Within DFT-r2SCAN, an additional H atom in a-Ta₅₀C₂₅N₂₅ (mean of the values at each cell's most stable position) (remark: a learned potential made the glass) is found to have a distance from H to the nearest host atom of 1.92 angstrom and a coordination number of H of 2.7.